{"formula": "NbRh6Sn", "sg": "P4/mmm, No. 123", "xc": "DFT (r2SCAN)", "enthalpy of formation [eV atom⁻¹]": -0.45}
{"formula": "NaCa2Cl5", "sg": "Cmcm, No. 63", "xc": "r²SCAN+rVV10", "enthalpy of formation [eV atom⁻¹]": -2.59}
{"formula": "Li2ZnGeF6", "sg": "R3, No. 146", "xc": "DFT (r2SCAN)", "enthalpy of formation [eV atom⁻¹]": -2.61}
{"formula": "Th9PuO20", "sg": "P-1, No. 2", "xc": "r²SCAN+U", "enthalpy of formation [eV atom⁻¹]": -4.22}